Crystal & Space group & Theory & Remark & Result \\
\hline
SnGe3SSe3 & Pm, monoclinic & SevenNet-l3i5 (machine-learned potential) & - & highest Γ-point phonon frequency of the simulation cell 202.4 cm-1 \\
CsRb3Ge2Cl6Br2 & Amm2 & PET-OMAD-S (machine-learned potential) & - & highest Γ-point phonon frequency of the simulation cell 251.1 cm-1; Cs2GeCl3Br–Rb2GeCl3Br mixing energy (I4mm endmembers as reference) 0.096 meV atom⁻¹ \\
VCa6S4O4 & I4/mmm, tetragonal & PET-OMat-S (machine-learned potential) & - & highest Γ-point phonon frequency of the simulation cell 446.9 cm-1 \\
Sr2PbZr3F18 & Immm & SevenNet-0+D3(BJ) (machine-learned potential) & - & highest Γ-point phonon frequency of the simulation cell 612.7 cm-1; SrZrF6–PbZrF6 mixing energy (Fm-3m endmembers as reference) 0.565 meV atom⁻¹ \\
Fr9BiSb2 & Immm & PET-MAD-S 1.6 (machine-learned potential) & - & highest Γ-point phonon frequency of the simulation cell 61.80 cm-1 \\
PdCu2BaO4 & Ama2, orthorhombic & MACE-MPA-0 (machine-learned potential) & - & highest Γ-point phonon frequency of the simulation cell 499.7 cm-1 \\
Co2Cs4SeS3F2 & Cm, monoclinic & PET-OMat-S (machine-learned potential) & - & highest Γ-point phonon frequency of the simulation cell 485.6 cm-1; Cs2CoS2F–Cs2CoSe2F mixing energy (P-3m1 endmembers as reference) 2.873 meV atom⁻¹ \\
SnTiSr2O6 & Fm-3m, cubic & DFT (PBEsol) & - & highest Γ-point phonon frequency of the simulation cell 822.2 cm-1 \\
Ba2SrV3O9 & P-3m1 & MACE-MPA-0 (machine-learned potential) & - & highest Γ-point phonon frequency of the simulation cell 520.0 cm-1 \\
Pb4CdS2Te3 & Cm & PET-OMat-S (machine-learned potential) & - & highest Γ-point phonon frequency of the simulation cell 191.3 cm-1 \\
TeSeO4 & Pmc2_1, orthorhombic & MACE-MPA-0+D3(BJ) (machine-learned potential) & doubtful: it relaxed to a cell whose proportions differ from the given one's by over 8% & highest Γ-point phonon frequency of the simulation cell 827.9 cm-1; SeO2–TeO2 mixing energy (Pmc21 endmembers as reference) 3.024 meV atom⁻¹ \\
ReRbKBr6 & F-43m, cubic & DFT-LDA & not the ground state & highest Γ-point phonon frequency of the simulation cell 224.7 cm-1; largest atomic spin magnetic moment 2.046 μB \\